Calculated properties

| Compound | Symmetry | Case | Functional | Remark | Result |
|---|---|---|---|---|---|
| amorphous indium-zinc oxide (1:5 In:Zn) | - | O atom (bonded to 4 Zn at 1.94 to 2.15 Å), melt-quench model no. 1, without defects | HSE06 on r2SCAN geometries | such values missed their lab check; a learned potential made the glass | quadrupole coupling C_Q of ¹⁷O 1.63 MHz |
| W (wolfram) | Im-3m | Mo solute substituting for W at the edge dislocation with Burgers vector 1/2⟨111⟩, 1/2⟨111⟩(110) slip system, dislocation line along ⟨112⟩, one defect every 7.7 Å along the dislocation | RPBE on PBEsol geometries | the same calculation in r2SCAN missed its lab check | binding energy to the dislocation (positive if they attract) 0.12 eV |
| amorphous gallium-zinc oxide (2:1 Ga:Zn) | - | O atom (neighbours Ga at 1.86 Å (which has 4 O), Ga at 1.90 Å (5 O), Ga at 2.04 Å (5 O); 3.81 Å from the defect) at an O vacancy (charge 0; the missing O was bonded to 3 Ga; nearest metals Ga at 1.4 Å, Ga at 1.6 Å, Ga at 2.3 Å, Zn at 3.2 Å and Ga at 3.3 Å) | LAK on r2SCAN geometries | such values missed their lab check; a learned potential made the glass | quadrupole coupling C_Q of ¹⁷O 4.47 MHz; field-gradient asymmetry η 0.40 |
| InP (indium(III) phosphide) | F-43m | Sc_In at the (111) CTB, rotation-type twin, total supercell charge 0 | r2SCAN (VASP) | not checked against measurements | segregation energy (on the site nearest the fault plane, negative if bound) -0.031 eV; change in the fault energy per 1% of sites (of the In sites, estimated for a dilute random solution) -0.6 mJ/m² |
| Ge:Hf0.5Zr0.5O2, tetragonal P42/nmc, 3.12% cation-site substitution with 1.56% O-site vacancies that are not charge-compensated | - | zero external stress, random alloy modelled by one Zr16Hf15GeO63 SQS | HSE06 on r2SCAN+rVV10 geometries | not checked against measurements; the tetragonal cell is distorted, and is tetragonal only on average | highest filled level relative to the polar Pca21 phase's (aligned at the anions) 0.22 eV; lowest empty level relative to the polar Pca21 phase's (aligned at the anions) 0.35 eV |
| amorphous phase of In-Ga-Zn-O with 5:1:3 cation stoichiometry | - | O atom (neighbours Ga at 1.87 Å (which has 4 O), Zn at 1.88 Å (3 O), Zn at 1.91 Å (4 O); 2.86 Å from the defect) at an O vacancy (charge +2; the missing O was bonded to 2 In and 2 Zn; nearest metals In at 2.4 Å, Zn at 2.5 Å, Zn at 2.5 Å, In at 2.7 Å and Zn at 3.0 Å), 1 eV smearing, energy calibration from the experimental ZnO peak position | r2SCAN with half a core hole | not checked against measurements; a learned potential made the glass | peak cross-section of the O K-edge absorption (1st of 4 peaks) 0.94 Mb; peak cross-section of the O K-edge absorption (2nd of 4 peaks) 1.08 Mb; peak cross-section of the O K-edge absorption (3rd of 4 peaks) 0.78 Mb; peak cross-section of the O K-edge absorption (4th of 4 peaks) 0.56 Mb |
| Gd-doped wurtzite AlN with Gd on 8.33% of cation sites | - | (0001) film, -1% biaxial strain, one Al44Gd4N48 SQS | r2SCAN+rVV10 | - | mean Bader charge of Al 2.50 e; mean Bader charge of Gd 1.86 e; mean Bader charge of N -2.44 e |
| dissociative (e,2e) reaction of gas-phase CH2FO leading to neutral HCHO and the F⁺ ion | - | parent molecule: fluoromethoxy radical | B2GP-PLYP-D3(BJ)//ωB97X-D3(BJ) | not checked against measurements | thermochemical threshold energy at 0 K 19.13 eV |
| reaction Ru(tmm)(CO)3* → Ru(tmm)(CO)2* + CO* on Ru(0001) precovered with 3.1 tmm per nm² | - | 1.59 nm² cell, tmm: trimethylenemethane | rev-vdW-DF2 | getting through the layer probably has a higher barrier | Ru-C distance in the transition state (breaking bond) 2.56 Å; magnitude of the transition state's imaginary frequency (rigid slab) 118 cm-1; net Bader charge on the adsorbate in the transition state -0.94 e; zero-point correction to the forward barrier -0.08 eV |
| lanthanum in place of an titanium atom in amorphous TiN | - | averaged over the different sites | RPBE on r2SCAN geometries | not checked against measurements; a learned potential made the glass | substitution energy (against bulk La and bulk Ti) 1.61 eV |
| amorphous Al2O3 with 7.2 OH per nm² | - | reaction O-H* + AlMe2(OiPr) → O-AlMe2* + iPrOH (AlMe2(OiPr) = isopropoxodimethylaluminium) at a full inhibitor layer of aniline (bound by aniline + OH* → C6H6N* + H2O; 4.5 per nm²), 1.11 nm² cell, gas at 10 Pa | transition-state theory on HSE06-D3(BJ)//r2SCAN+rVV10 | not checked against measurements; a higher saddle may lie on the way; one patch of a glass that a learned potential made; the slab has a lower form; with estimated vibrations | log10 of the net rate per site in s⁻¹, ignoring competing reactions (150 °C) -31.1; log10 of the net rate per site in s⁻¹, ignoring competing reactions (250 °C) -25.7; log10 of the net rate per site in s⁻¹, ignoring competing reactions (350 °C) -22.0 |
| 3C-carborundum | F-43m | Br_C center, q = +3 | GGA-PBEsol | from a small supercell, whose images affect the defect strongly | on-site force constant of Br (in any direction) 13.9 eV/Å² |